Simulation summary

formula & symmetry & theory & remark & enthalpy of formation [eV atom⁻¹] \\
\hline
AgInBi2 & Immm & AM05 & - & 0.1 \\
PbGe$_{2}$Te$_{2}$Se & No. 1 & PET-OMat-S (machine-learned potential) & - & -0.2 \\
ordered Hf$_{0.9}$Zr$_{0.1}$ & No. 187 & r²SCAN & doubtful: it includes the strain energy of another functional's geometry & 0.0 \\
PbZnTe2 & P3m1 & r²SCAN & doubtful: it includes the strain energy of another functional's geometry & -0.4 \\
SnReS$_{4}$ & No. 187 & optB88-vdW & - & -0.3 \\
MgSnO$_{2}$ & No. 129 & r²SCAN+rVV10 & - & -2.0 \\
Tl2NiPbTe4 & I-42m & GGA-PBEsol & - & -0.1 \\
Ga$_{3}$AlP$_{2}$Sb$_{2}$ & No. 42 & GGA-PBE & - & -0.2 \\